We ran r²SCAN on GaBN2 [Pm] and found that its V/N is 10 A^3/atom. We ran G₀W₀@HSE06 with spin-orbit coupling on La2SnS [R-3m, rhombohedral] (start: HSE06) and found that its energy margin of the topological classification (G0W0) is 0.12 eV. We ran r2SCAN+rVV10 on HgBeSe2 [I-42d, tetragonal] and found that its calculated density is 6.92 g/cm³, its decomposition energy ΔEd (compound minus competing phases) is 31 meV per atom and its cohesive energy is 3.08 eV/atom. We ran r²SCAN on the (101) surface of CaF2 [P42/mnm] and found that its surface energy is 0.7 J m-2. In experiments on CaF2 (Fm-3m), the surface energy is 0.45 J/m² (experimental). We ran HSE06 on Zn2SeS [Pna21] and found that its V/N is 22 A^3/atom. When CuO [Cc] is calculated with r2SCAN+U, the largest local moment is 0.66 Bohr magnetons, the saturation magnetic polarisation Js is 0.00 T and the energy change from FM to the most stable non-FM ordering is -28 meV per magnetic atom. In experiments on CuO (C2/c), the ordered moment is 0.65 μB (for Cu). We ran PBEsol+DMFT at 600 K with a fixed double counting, paramagnetic on VPd2 [Immm, orthorhombic] (double counting: fixed, bands: pbesol, kelvin: 600) and found that its energy gap from paramagnetic DMFT is 0.0 eV, its DMFT mass enhancement is 1.50, its γ_DMFT per f.u. is 8.9 mJ/(mol K²), its max. long-lived local moment mz (DMFT, PM phase) is 0.70 Bohr magnetons and its maximum root-mean-square z component of the instantaneous local moment in DMFT is 2.10 Bohr magnetons. We ran r2SCAN+U on V4SiO9 [Pc, monoclinic] and found that its calculated density is 3.81 g/cm³ and its decomposition energy ΔEd (compound minus competing phases) is 122 meV per atom.